First-principles data

Task: estimate the DFT-PBE result for MnCoPd$_{3}$Ni$_{3}$ [P4mm] (ε_[001] = -1%, uniaxial).
Answer: net magnetic moment μ 1.0 Bohr magnetons per atom

Q: What does DFT (LDA) give for GeTiCSn [P3m1] (with the lattice vectors of GeSiCSn)?
A: The near-Fermi-level density of states (DOS, window half-width ≈ 0.2 eV) is 0.246 states/eV per atom and the average Fermi velocity is 1.821 10⁵ m/s.

Task: estimate the DFT-PBEsol result for Mg$_{3}$CdO$_{4}$ [Pm-3m] (3 GPa).
Answer: calculated energy band gap 1.1 eV

Task: estimate the DFT-PBE result for NbAlN$_{2}$ [P-3m1].
Answer: wavenumber of the lowest-lying optical phonon at the Brillouin zone centre (negative if imaginary) 206.7 cm^-1

Q: What does revTPSS give for SiWO$_{5}$ [I4mm]?
A: The calculated minimum direct energy gap is 1.762 eV.

As measured, unstrained CoCl2 (rhombohedral, R-3m) has an ordered moment of 3.1 μB (for Co, neutron diffraction).
Q: What does DFT (LDA) give for cobalt chloride [C2/m] (with the lattice vectors of FeCl$_{2}$)?
A: The largest local magnetic moment (spin contribution) is 2.330 μ_B.

Task: estimate the DFT-PBEsol result for HgZnS2 [P3m1].
Answer: mass density 6.170 g/cm3, mean distance to the closest neighbouring atom 2.378 angstrom, lattice constant a 3.949 angstrom, c lattice constant 6.578 angstrom and mean bond length between the S site and its 4 nearest neighbours 2.440 angstrom

Task: estimate the DFT-PBEsol result for Ti4PdPt3Si4 [P-43m].
Answer: arithmetic mean of the Voigt and Reuss shear moduli 71.21 GPa, E$_{VRH}$ 188.1 GPa, elastic stiffness c11 237.8 GPa, elastic stiffness c12 143.4 GPa and elastic stiffness c44 93.81 GPa